DFT results

the gas-phase ion-pair formation e⁻ + Y(OMe)2 → Y(OMe)⁺ + OCH3⁻ + e⁻ was studied in B2GP-PLYP-D3(BJ)//ωB97X-D3(BJ) (remark: not checked against measurements), where its thermodynamic threshold energy at 0 K equals 8.87 eV.

Within r²SCAN-D4//ωB97X-D3(BJ), the gas-phase dissociative ionization e⁻ + SnCl4(PMe3) → SnCl3(PMe3)⁺ + Cl + 2 e⁻ (remark: not checked against measurements) is found to have a thermodynamic threshold energy at 0 K of 9.65 eV.

Within PBE0-D3(BJ)//ωB97X-D3(BJ), the gas-phase ion-pair formation e⁻ + GaCl2(dmae) → GaCl(dmae)⁺ + Cl⁻ + e⁻ (dmae: 2-dimethylaminoethoxo) (remark: not checked against measurements) is found to have a thermodynamic threshold energy at 0 K of 7.06 eV.

Within PBE0-D3(BJ)//ωB97X-D3(BJ), the reaction SnH2(py)(g) + e⁻ → SnH(py)(g) + H⁻(g) (py: pyridine) (remark: not checked against measurements) is found to have a thermodynamic threshold energy at 0 K of 1.98 eV.